DFT results

At the HSE06 on r2SCAN+rVV10 geometries level, a freestanding Hf0.5Zr0.5O2 membrane with (101) faces and 2 cation layers, derived from the tetragonal P42/nmc polymorph (indexed on a 3.6 × 3.6 × 5.2 Å cell, Hf and Zr in alternate planes, in-plane lattice relaxed, with areas as cut, bare) (remark: not checked against measurements; the film left that phase as it relaxed, and what it became depends on the search) shows a surface excess energy per unit area relative to the parent crystal, averaged over both sides of 0.750 J/m², a relative energy with the bulk monoclinic (P21/c) phase set to zero of 652.7 meV per cation and an absolute value of the vacuum-level discontinuity across the film of 0.00 eV.
At the LDA on r2SCAN+rVV10 geometries level, a freestanding (001)-oriented HfO2 thin film 2 cation layers thick, cut from the ferroelectric orthorhombic Pca2_1 phase (polar axis c, 1×2 cell, with 1 × (O²⁻ added on the positive face and O²⁻ taken off on the negative face) per 52 Å² cell, faces named by its polarization as cut) (remark: not checked against measurements; the film left that phase as it relaxed, and what it became depends on the search) shows a surface excess energy per unit area relative to the parent crystal, averaged over both sides of 1.581 J/m², a relative energy with the bulk monoclinic (P21/c) phase set to zero of 1341.2 meV per cation and a vacuum level difference between the polar faces (positive minus negative) of 0.00 eV.
At the one-shot HSE06 on r2SCAN+rVV10 orbitals and geometries level, a freestanding (111)-oriented ZrO2 thin film 5 cation layers thick, cut from the ferroelectric orthorhombic Pca2_1 phase (polar axis c, 1×2 cell, with 1 × (F⁻ added on the positive face and O replaced by F on the negative face) per 92 Å² cell) (remark: not checked against measurements; includes the effect of the field from its faces' net charge) shows an area-normalized excess energy ΔE/2A (average of both faces, relative to the crystal and free HF and H2O at 0 K) of 0.943 J/m², a relative energy (references: monoclinic P21/c bulk, free HF and free H2O, 0 K) of 331.7 meV per cation and a total-energy change from the pristine slab per charge pair introduced at the surfaces, with HF as reactant and H2O as product (negative = exothermic) of -3.455 eV.